DFT results

compound  space group  method  energy separation between the two highest valence bands [eV]
C16H17NSi  P2_1/m  r2SCAN+rVV10  0.02